Task: estimate the ωB97M-V/SMD//B3LYP-D4 with no outer waters result for [Ti(OH)₃(H₂O)₃] dissolved in water (octahedral, doublet).
Answer: Ti–OH Wiberg bond index (min) 0.66, highest WBI among the Ti–OH bonds 0.72, smallest Wiberg bond order among the Ti–OH2 bonds 0.18 and greatest Ti–O_w Wiberg index among the water ligands 0.29